Computed values

1. Mg2Mn2S3Te (Cm), two-up, one-down spin sequence: PBEsol largest on-site spin moment 4.208 μB, energy relative to the solution from a ferromagnetic initial guess -184.8 meV per Mn atom